Q: What does r2SCAN give for the (10-12) surface of HfZr2 in P6/mmm?
A: The surface energy is 2.09 J/m².

Task: estimate the r2SCAN result for the (10-12) surface of NaLuPt6Au2B2 in P6/mmm.
Answer: surface energy 1.43 J/m²

Task: estimate the r2SCAN result for the HfCu4Ag(311) surface in F-43m, no. 216.
Answer: surface energy 1.90 J/m²

Task: estimate the r²SCAN+rVV10 result for the Ba2CaB2N4(011) surface in P21/c, no. 14 (remark: may be polar).
Answer: surface energy 0.99 J/m²